With r2SCAN with HSE06 band edges, we obtain for Cl_O in scheelite-type BaWO4 a 300 K emission peak width (FWHM) for capture of a VBM hole by the 0 charge state of 0.69 eV. With r2SCAN with HSE06 band edges, we obtain for V_B in kotoite-type Mg3(BO3)2 (remark: further charges may be stable) a photoluminescence linewidth at 300 K for recombination of a conduction-band electron with the defect in charge state -1 of 0.64 eV. With r2SCAN with HSE06 band edges, we obtain for N on O's site in K2Cd(SeO3)2 (R-3m) a photoluminescence linewidth at 300 K for recombination of a conduction-band electron with the defect in charge state 0 of 0.61 eV. Calculations on V_Si in monoclinic Al2Si2O7 (C2/c, No. 15) with r2SCAN with HSE06 band edges (remark: further charges may be stable) yield a 300 K emission peak width (FWHM) for capture of a VBM hole by the -3 charge state of 0.67 eV. With r2SCAN with HSE06 band edges, we obtain for Zr on Y's site in YPS4 (I41/acd) (site 8a at 0 0.25 0.38) a 300 K emission peak width (FWHM) for capture of a VBM hole by the 0 charge state of 0.41 eV. With r2SCAN+rVV10 with HSE06 band edges, we obtain for O on Cl's site in Ca3AsCl3 (Pm-3m) (remark: further charges may be stable) a photoluminescence linewidth at 300 K for recombination of a conduction-band electron with the defect in charge state 0 of 0.44 eV. Calculations on V_B in rhombohedral Sr6ScAl(BO3)6 (R-3, No. 148) with r2SCAN with HSE06 band edges yield a photoluminescence linewidth at 300 K for recombination of a conduction-band electron with the defect in charge state -2 of 0.73 eV. With r2SCAN with HSE06 band edges, we obtain for Ni_Cu in tetragonal BaCuSeF (P4/nmm, No. 129) a 300 K emission peak width (FWHM) for capture of a VBM hole by the -1 charge state of 0.32 eV.